Simulation summary

Compound & Space group & System & Theory & Remark & Result \\
\hline
(112̄0) hexagonal Ti₄SnBiN₂ surface & P6̄m2 & 4.8 Å film & AM05 & - & density of states within about 0.2 eV of the Fermi level 0.697 states/eV per atom \\
hexagonal Ru₂B₃ & P6₃/mmc & phosphorus replacing boron (6-fold site), 1 in 24 & vdW-DF3-opt1 & doubtful: it includes the strain energy of another functional's geometry & substitution energy 0.98 eV \\